* V_O near the a-Al₂O₃/bixbyite-In₂O₃(001) interface, 7.2 Å into the bixbyite In2O3 from interface 2, at a site bonded to 4 In: TASK (remark: one site in one model; shallow levels aren't counted) lowest-energy charge state when the Fermi level lies at the valence band edge of bixbyite In₂O₃ 2 e, stable charge state with the Fermi level at the conduction band minimum of bixbyite In₂O₃ 0.00 e